DFT results

crystal  symmetry  theory  result  measured
RbFeBrCl2  Ibam  r²SCAN  ρ_calc 3.75 g/cc; E_coh 3.34 eV atom⁻¹  -
epsilon-FeO(OH)  -  r²SCAN+U  ρ_calc 4.43 g/cc  FeO(OH) (goethite, Pnma): density 4.28 g/cm³ (specific gravity)
NbCo3Pd4  P4/mmm  r²SCAN  ρ_calc 10.46 g/cc; E_coh 4.71 eV atom⁻¹  -
cubic BaThBi2  #225  r²SCAN+rVV10  ρ_calc 9.63 g/cc; energy above the convex hull of competing phases 325 meV atom⁻¹; E_coh 4.16 eV atom⁻¹; Fermi-level density of states 0.40 per eV per atom  -
Ag2Fe2SeS3  P21  r²SCAN  ρ_calc 4.83 g/cc; energy above the convex hull of competing phases 2 meV atom⁻¹; E_coh 3.72 eV atom⁻¹  -
orthorhombic CrAsO4  #65  r²SCAN+U  ρ_calc 5.55 g/cc  -
orthorhombic CuNiF4  #65  r²SCAN+U  ρ_calc 4.78 g/cc; energy above the convex hull of competing phases 40 meV atom⁻¹  -
La4B3N6  C2/m  r²SCANh  ρ_calc 5.60 g/cc; energy above the convex hull of competing phases 127 meV atom⁻¹  -
orthorhombic Ca2CdSb2  #36  r²SCAN  ρ_calc 4.83 g/cc; energy above the convex hull of competing phases -40 meV atom⁻¹; E_coh 3.03 eV atom⁻¹  -
TiMnSb  P4/nmm  r²SCAN  ρ_calc 6.73 g/cc; energy above the convex hull of competing phases -26 meV atom⁻¹; E_coh 3.89 eV atom⁻¹; Fermi-level density of states 0.43 per eV per atom  -
hexagonal Zr5GeSb3  #193  r²SCAN  ρ_calc 7.78 g/cc; E_coh 5.33 eV atom⁻¹; Fermi-level density of states 0.49 per eV per atom  -
hexagonal Rb6CdO4  #186  r²SCAN  ρ_calc 4.63 g/cc; E_coh 2.72 eV atom⁻¹  -
orthorhombic Mn2SbN3  #36  r²SCAN  ρ_calc 5.57 g/cc; energy above the convex hull of competing phases 291 meV atom⁻¹; E_coh 4.00 eV atom⁻¹  -
orthorhombic BaMn3O4  #40  r²SCAN+U  ρ_calc 4.91 g/cc  -
TmMn6Sn6  P6/mmm  r²SCAN  ρ_calc 8.09 g/cc; energy above the convex hull of competing phases 0 meV atom⁻¹; Fermi-level density of states 0.51 per eV per atom  -
orthorhombic Cs3Pd2O4  #63  r²SCAN+rVV10  ρ_calc 5.94 g/cc; energy above the convex hull of competing phases -115 meV atom⁻¹; E_coh 3.70 eV atom⁻¹; Fermi-level density of states 0.38 per eV per atom  -